First-principles data

## F on O's site in amorphous In-Zn oxide (In:Zn = 1:2), at an O site originally bonded to Zn at 1.92 Å, Zn at 1.99 Å, Zn at 2.08 Å, In at 2.10 Å
HSE06 (relaxed in HSE06) results
remark: a learned potential made the glass; not checked against measurements; one site in one model; a lower form of another sort isn't counted
energy of the oxygen vacancy filling reaction with half a molecule of F$_2$ (defect charge 0 unfilled and +1 filled, Fermi level at the conduction band minimum, negative if favoured): -3.60 eV
energy of the oxygen vacancy filling reaction with half a molecule of F$_2$ (defect charge +2 unfilled and +1 filled, Fermi level at the conduction band minimum, negative if favoured): -3.37 eV